Simulation summary

DFT-r2SCAN gives amorphous In<sub>2</sub>O<sub>3</sub>-MgO-SiO<sub>2</sub> (26.2 mol% MgO and 20 mol% SiO<sub>2</sub>, balance In<sub>2</sub>O<sub>3</sub>) (remark: a learned potential made the glass) an ε<sub>s</sub> of 13.6.